Simulation summary

Task: estimate the r2SCAN+U result for RbVS2O8 (R-3, No. 148) (at 600 K).
Answer: median MFP of heat-carrying phonons 1.9 nm, κ-weighted median phonon speed 2.6 km/s and median lifetime of heat-carrying phonons 0.81 ps

Task: estimate the r2SCAN meta-GGA result for Pd3Ca2O8 (R-3m, No. 166) (at 600 K).
Answer: median MFP of heat-carrying phonons 35 nm, κ-weighted median phonon speed 3.3 km/s and median lifetime of heat-carrying phonons 9.6 ps